First-principles data

At the B3LYP-D4/C-PCM with 12 explicit outer waters level, the monocation [VO2(C2H5NO2)2(H2O)]⁺ in water solution (trigonal bipyramidal, singlet, ligand bound by 2 carboxyl O, protonated at amine N ×2; ligand, in any protonation state: glycinate) shows an average V–O(carboxyl) bond length of 1.997 Å, a mean bond length ⟨V–O_oxo⟩ of 1.615 Å, a mean V–O(water) bond distance of 2.052 Å, a number of H-bonds donated by the solute to the outer waters of 5 and a number of hydrogen bonds accepted from outer-sphere water molecules of 5.